Simulation summary

Task: estimate the DD-PBE0 on HSE06 geometries result for Al at the Hf position (Al_Hf) in baddeleyite-type HfO₂ (charge +1, spin 1, about C1 symmetry, nucleus: Hf with 7 O at 2.03 to 2.25 Å, 2.25 Å from the atom with the most spin) (remark: a lower, rearranged state exists; the isotropic part lacks core polarization).
Answer: A_iso(¹⁷⁷Hf) -14.6 MHz and dipolar ¹⁷⁷Hf hyperfine coupling constant T (A∥ = a_iso + 2T) -0.53 MHz